When Si on the O site in rhombohedral LaAlO3 is calculated with r2SCAN, the nearest-neighbor Si-O distance (charge state +2) is 1.75 Å, the magnitude of the Si displacement from its lattice site for defect charge +2 is 0.62 Å, the nearest-neighbor Si-O distance (charge state 0) is 1.87 Å, the magnitude of the Si displacement from its lattice site for defect charge 0 is 0.24 Å, the nearest-neighbor Si-Al distance (charge state -1) is 2.20 Å and the magnitude of the Si displacement from its lattice site for defect charge -1 is 0.06 Å.